Calculated properties

At the DFT-LDA level, ordered Ta₀.₅Nb₁.₅O₅ [#6] shows a mean distance from Ta to its 5 nearest neighbours of 1.910 Å and a mean distance from Nb to its 5 nearest neighbours of 1.910 Å.
According to GGA-PBE, Ta3NbO10 [Pm] has a mean distance from Ta to its 5 nearest neighbours of 1.937 Å and a mean distance from Nb to its 5 nearest neighbours of 1.937 Å.